the gas-phase reaction CoCp(CO)2 + Si(OH)(NH2)3 → Co(OSi(NH2)3)(CO)2 + CpH, second reactant: a molecular model of a silanol on nitride; surface modeled: silicon nitride by ωB97X-D3(BJ) (remark: the new group bends back onto the metal, which a surface may not allow; a ground state's spin is unsure) → distance between the newly bonded Co and O atoms in the first product 1.90 Å, Co–O Mayer bond order in the first product (new bond) 0.63, q_Co (Hirshfeld, product 1) 0.16 e
Si-rich hydrogenated amorphous silicon nitride (a-SiN:H, 13 at.% H, Si52N56H16 supercell), reaction Si-N + NH3 → Si-NH2 + H-N of one molecule with one Si-N bond, at one 1.75 Å bond picked for a low transition state, with the attacked Si bonded to 3 N and 1 Si, and the leaving N to 1 H and 2 Si at angles of 109° and 123° to the bond by r²SCAN on r²SCAN+rVV10 geometries (remark: not checked against measurements; the glass is a bond-switching model) → encounter complex energy relative to the infinitely separated molecule and glass -0.67 eV
tetragonal (P42/nmc) Hf0.5Zr0.5O2 doped with 6.25 at.% Ce (cation basis), -2% biaxial strain relative to the polar phase's (111) plane, lowest-energy orientation for this phase, one Hf15Zr15Ce2O64 SQS cell by DFT (PBEsol) (remark: not checked against measurements; the tetragonal cell is distorted, and is tetragonal only on average) → shortest lattice parameter of the pseudocubic cell 5.131 Å, pseudocubic lattice parameter bpc, with apc ≤ bpc ≤ cpc 5.139 Å, longest pseudocubic lattice constant 5.287 Å
a-TiO2 (4.1 OH/nm²), reaction [C5H5N]H* + HfCl4 → [C5H5N]HfCl3* + HCl at a full inhibitor layer of pyridine (bound by pyridine + H* → C5H6N*; 1.4 per nm²), surface cell area 1.46 nm² by r²SCAN+rVV10 (remark: not checked against measurements; a lower path may exist; an unconfirmed saddle; one patch of a glass that a learned potential made; the reference layer relaxed to a lower form) → ΔETS (vs. separated reactants) -0.06 eV, barrier height measured from the adsorbed state 1.58 eV
OH-terminated SiO2(101) (α-cristobalite, single silanols, 4.9 OH nm⁻²), etch step (*O)2SiF2 + PF3(g) → (*O)SiF3 + *OPF2 (PF3 breaking the Si-O back bond; once the site has reacted with 1 HF), cell area 1.63 nm² by r²SCAN+rVV10 (remark: so low a frequency is only rough) → lower limit for the imaginary reaction-coordinate frequency of the activated complex 136 cm⁻¹
monoclinic zirconia in P21/c, As_O, charge +2, spin 1/2, on the O site with 3 Zr at a mean 2.09 Å, about C1 symmetry, nucleus: As with 1 O at 1.90 Å and 3 Zr at 2.58 to 2.86 Å, part of the defect and with the most spin by DD-PBE0 on HSE06 geometries (remark: this charge is never the stable one; the isotropic part lacks core polarization) → Fermi contact hyperfine constant of ⁷⁵As 155 MHz, ⁷⁵As anisotropic hyperfine constant b (A∥ = a + 2b) 207 MHz
near-interface O vacancy with H incorporated in an amorphous Al2O3/bixbyite In2O3(001) stack, 5.2 Å into the a-Al2O3 from interface 1 by r2SCAN meta-GGA (remark: one site in one model; a metastable level in HSE06; the passivant doesn't stay bonded at the defect; includes a wider rearrangement of the stack; the same calculation in HSE06 missed its lab check) → ε(+2/+1) above EV of bixbyite In2O3 0.58 eV
a-Al2O3 (7.2 OH/nm²), reaction MoCl5 → MoCl4* + Cl* at a full inhibitor layer of HCOOH (bound by HCOOH + OH* → CHO2* + H2O; 4.5 per nm²), less one molecule per cell,, surface cell area 1.11 nm², p = 10 Pa by transition-state theory on optB88-vdW//r²SCAN+rVV10 (remark: not checked against measurements; from a constrained structure, not a true saddle; one patch of a glass that a learned potential made; the slab has a lower form; with estimated vibrations) → log10 of the first-order rate constant for reaction of the adsorbed species, in s⁻¹, at 400 °C -3.7
transition structure for formation of RuHF4 and SiHCl2F via gas-phase ligand exchange of RuF5 with SiH2Cl2, quartet path by ωB97X-D3(BJ) → breaking Ru–F bond length 1.94 Å, bond order (Mayer) of the Ru–F bond undergoing cleavage 0.52, breaking Si–H bond length 1.64 Å, bond order (Mayer) of the Si–H bond undergoing cleavage 0.46, Ru···H separation in the nascent bond 1.74 Å, Mayer bond index for the forming Ru-H bond 0.46
interstitial N at the (131) twin boundary in C54 TiSi2, 2.74 solute atoms per nm², with a the shortest axis and c the longest by LAK + Landauer transport (remark: the same calculation in r2SCAN missed its lab check on pure metals' clean boundaries; may not be converged) → solute-induced increase in specific grain boundary resistance 0.12 fΩ m², RA product 2.03 fΩ m², average electron reflection coefficient 56.1 %, Landauer conductance per unit area 0.2760 ×10¹⁵ S/m²
gas-phase dissociative electron attachment e⁻ + HfF(NMe2) → HfF⁻ + NMe2 by ωB97M-V//ωB97X-D3(BJ) (remark: not checked against measurements) → thermochemical reaction threshold ΔE(0 K) 3.84 eV
TiN in Fm-3m, free-standing 0.64 nm thick (100) film, 3 atomic layers, with 5.6 F atoms/nm² adsorbed in an ordered layer on the top face by r2SCAN meta-GGA → adsorbate height h_F measured from the film's topmost atom 1.79 Å, shortest F–Ti adsorbate–substrate distance 1.79 Å
Al7 N8 Sc1 in Cm, C_i, ordered phase of the alloy by r2SCAN meta-GGA (remark: the spin is unsure; a lower state may be missing) → number of unpaired electrons (q = -2) 0.0, μ_C in the PAW sphere at defect charge state q = +3 0.34 Bohr magnetons, μ_C in the PAW sphere at defect charge state q = +1 0.19 Bohr magnetons, μ_C in the PAW sphere at defect charge state q = 0 0.53 Bohr magnetons, μ_C in the PAW sphere at defect charge state q = -1 0.12 Bohr magnetons
Ru(0001) (clean surface), tetraisopropoxohafnium adsorbed on a full inhibitor layer of butanethiol (bound by BuSH → C4H9S* + ½ H2; 5.7 per nm²), less one molecule per cell,, surface cell area 1.57 nm² by r²SCAN+rVV10 → d_min(H_molecule–Ru_surface) 2.90 Å, height of the precursor Hf atom above the topmost heavy atom of the undisturbed layer 1.0 Å, net molecular charge in the adsorbed state (Bader partitioning) -0.01 e
reaction TaI* + H* → Ta* + HI* on N-terminated ε-TaN(10-11) by harmonic transition-state theory on RPBE//rev-vdW-DF2 (remark: no saddle, and the path may rise further) → log10(kf/s⁻¹) at 200 °C, per site at unit coverages -23.3, log10(kf/s⁻¹) at 300 °C, per site at unit coverages -16.8, log10(kf/s⁻¹) at 400 °C, per site at unit coverages -12.1, log10 kb (s⁻¹ per site, unit coverages) at 300 °C 8.9
silicon (Si), Ti_Si, total magnetic moment 0 μB for q = 0 and 1 μB for q = -1 by HISS (remark: such barriers missed their lab check, and real ones can be far lower) → Marcus activation energy for electron capture by the defect in charge state 0 1.02 eV